First-principles data

compound	space group	system	functional	result
Al₄P₂AsSb	Cm	-	PET-OMAD-S+D3(BJ) (machine-learned potential)	Debye temperature derived from elastic moduli 370.1 K
Mg₄SnSi₃N₈	C2	Al at the Si position (Al_Si) (site 2 of 2), 1 of 6 replaced	DFT (PBE)	total spin magnetic moment of the cell 0.941 μ_B; max. atomic spin moment ms 0.077 μ_B
chalcopyrite ZnGeP2	I-42d	(110) surface, 5.8 Å film	DFT (PBE)	ionization potential 5.41 eV
NiCuAl₂	P4/mmm	Zn at the Cu position (Zn_Cu), 1 of 8 replaced	DFT (PBE)	electronic DOS in a window of about ±0.4 eV centered on the Fermi energy 0.230 states/eV per atom
SrCaH₄(010) surface	Pmc2₁	thickness t = 6.9 Å	DFT (PBEsol)	height difference between the highest and lowest nuclei in the film 5.406 Å; minimum interatomic distance 2.257 Å
B1 CaSe(001) surface	-	thickness t = 8.8 Å	DFT (PBEsol)	specific surface energy 0.44 J/m²
Cd₂Hg₅Te₇	R3m	-	PET-OMat-S (machine-learned potential)	c44 12.91 GPa; Hill-averaged Poisson ratio 0.308
Mo3CrN4	P-6m2	-	DFT (PBEsol)	a-axis lattice constant 2.789 Å; c 11.08 Å; mass per unit volume 8.808 g/cm³; average nearest-neighbor distance 2.096 Å; minimum interatomic distance 2.036 Å
Cd₂SSe	Pmn2₁	-	Stillinger-Weber (force field)	average volume per atom 26.2 Å³/atom
Sc6CdIn	P-6m2	neutral Cd interstitial, 24-atom cell	r2SCAN meta-GGA	electronic DOS in a window of about ±0.4 eV centered on the Fermi energy 1.099 states/eV per atom
Cu₂NF	P4̄m2	O at the N position (O_N), 1 of 8 replaced	DFT (PBEsol)	a-axis lattice constant 2.890 Å; c 5.526 Å; average bond length at the dopant site (4 nearest neighbors) 1.913 Å; relative change in volume per atom 0.681 %
LiAlO2	P41212	neutral O interstitial, 32-atom cell	DFT (PBEsol)	maximum host-atom displacement Δr_max 0.878 Å